Computed values

compound  space group  system  method  remark  result  experiment
tetragonal rutile vanadium dioxide  -  (100) surface plane, 11.3 Å film  DFT (PBEsol)  doubtful: differences from other cells or methods may come from unequal k-meshes, smearings or other settings  largest on-site spin moment 0.922 Bohr magnetons  -
Ru2Al3  I4/mmm, no. 139  -  DFT (PBEsol)  -  cell volume per atom 13.5 Å^3/atom  -
Na6CdBr8  Fm-3m, no. 225  -  DFT (PBEsol)  -  cell volume per atom 27.6 Å^3/atom  -
Fe2Co21B6  Fm-3m, no. 225  neutral V_B, 29-atom cell  DFT (PBE)  -  average outward displacement of the defect's nearest neighbors -0.045 Å; maximum host-atom displacement Δr_max 0.060 Å  -
ordered WGe0.5Si1.5  Pm, no. 6  neutral Si_W (next to 2 Ge and 8 Si), 24-atom cell  r2SCAN+rVV10  -  electronic DOS in a window of about ±0.4 eV centered on the Fermi energy 0.279 states/eV per atom  -
Ga6P3Sb2As  P1, no. 1  -  HSE06@PBE  -  calculated largest energy gap near the Fermi level 1.136 eV; calculated energy separation between the highest filled and lowest empty states 1.136 eV  -
calcium nitride bromide (Ca2NBr)  R-3m, no. 166  (11-20) surface plane, 7.3 Å film  HSE06@PBE  -  calculated energy band gap 2.13 eV  -
hexagonal zinc sulfide  -  (11-20) surface plane, 3.8 Å film  DFT (PBEsol)  -  EA 3.13 eV  ZnS (zincblende, F-43m): electron affinity 3.9 eV
rock-salt hafnium nitride  -  (001) surface plane, 11.2 Å film  DFT (PBEsol)  -  average distance from each atom to its closest neighbor 2.216 Å; height difference between the highest and lowest nuclei in the film 9.194 Å; shortest nearest-neighbor distance 2.159 Å  -
PtCuAl4  I422  -  EAM (force field)  -  cell volume per atom 16.2 Å^3/atom  -
In2ICl  -  sheet  vdW-DF-cx  doubtful: it includes the strain energy of another functional's geometry  mixing energy relative to isostructural InI and InCl sheets 39.43 meV/atom  -
ordered In0.5Al0.5N  P3m1, no. 156  neutral V_Al (site 1 of 3), 36-atom cell  DFT (PBE)  doubtful: the moment doesn't fit the electron count, so bands are partly filled on this k-mesh  total spin magnetic moment of the cell 2.875 Bohr magnetons; largest on-site spin moment 0.433 Bohr magnetons  -
KCuBi2O6  R32  -  DFT (PBE)  doubtful: the cell and its end members may not have kept one structure  formation energy referenced to the R-3c phases of CuBiO3 and KBiO3 75.94 meV/atom  -
GeBiSbTe4  R3m, no. 160  neutral Ge_i, 28-atom cell, from the pure elements  rVV10  -  formation energy 1.70 eV  -
ordered WS0.5Se1.5  Pmn21, no. 31  -  PET-OMAD-S+D3(BJ) (machine-learned potential)  -  cell volume per atom 18.3 Å^3/atom  -
ordered Mg0.4Hg0.2Zn0.4Te  R3m, no. 160  (11-20) surface plane, 9.1 Å film  PET-OMat-S (machine-learned potential)  -  surface energy per unit area 0.21 J/m²  -
Heusler Ru2TiSn  Fm-3m  (110) surface, 6.6 Å film  r2SCAN meta-GGA  -  electron work function 4.35 eV  -
Ga2AlN3  P63mc  neutral N vacancy (next to 4 Ga), 48-atom cell, from the pure elements  DFT (PBEsol)  -  formation energy 3.59 eV  -
nickel disilicide (NiSi2)  Immm, no. 71  Zn_Si, under +2% of biaxial strain in the (110) plane, 1 in 16  DFT (PBEsol)  -  a-axis lattice constant 3.744 Å; b-axis length 3.887 Å; unit-cell parameter c 5.497 Å; average bond length at the dopant site (4 nearest neighbors) 2.421 Å; lattice volume change on a per-atom basis -0.119 %  -
ordered Sn0.2Ge0.8Se0.2Te0.8  R3m, no. 160  (11-20) surface plane, 6.3 Å film  r2SCAN meta-GGA  -  EA 4.28 eV  -
GeSiCSn  R3m, no. 160  (11-20) surface plane, 7.5 Å film  DFT (PBE)  doubtful: it includes the strain energy of another functional's geometry  surface energy per unit area 1.10 J/m²  -
ordered Ta0.5Nb0.5As0.5P0.5  Imm2, no. 44  -  MACE-MPA-0 (machine-learned potential)  -  shear modulus (VRH average) 112.6 GPa; Young's modulus (Voigt–Reuss–Hill average) 284.8 GPa  -
Ga2TeSe  P3m1  -  PBE+D3(BJ)  -  lowest ω_opt(Γ) (< 0 if imaginary) 19.98 1/cm  -
Au3Cd  Pm-3m, no. 221  (111) surface plane, 9.7 Å film  DFT (PBE)  doubtful  electronic DOS in a window of about ±0.2 eV centered on the Fermi energy 0.298 states/eV per atom  -